DFT-r2SCAN gives cleavage through a sheet of Be on Si sites in the (111) plane of Si (No. 227) (1.95 Be per nm² or 1 per 4 primitive cells of the plane, neutral cell, cut between atomic planes 2.36 Å apart) a rigid separation energy (at a rigid opening of 2.2 Å) of 2.746 J/m² and a rigid separation energy (rigidly separated, far apart) of 2.881 J/m².

DFT-r2SCAN gives cleavage through a sheet of As on Al sites in the (111) plane of Al (No. 225) (3.63 As per nm² or 1 per 4 primitive cells of the plane, neutral cell, cut between atomic planes 2.30 Å apart) a rigid separation energy (at a rigid opening of 0.25 Å) of 0.113 J/m², a rigid separation energy (at a rigid opening of 0.45 Å) of 0.311 J/m², a rigid separation energy (at a rigid opening of 0.49 Å) of 0.354 J/m², a rigid separation energy (at a rigid opening of 0.65 Å) of 0.523 J/m², a rigid separation energy (at a rigid opening of 0.9 Å) of 0.754 J/m² and a rigid separation energy (at a rigid opening of 1.4 Å) of 1.089 J/m².

DFT-r2SCAN gives cleavage through a sheet of Ga on Cu sites in the (111) plane of Cu (No. 225) (4.52 Ga per nm² or 1 per 4 primitive cells of the plane, neutral cell, cut between atomic planes 2.06 Å apart) a rigid separation energy (rigidly separated, far apart) of 2.773 J/m².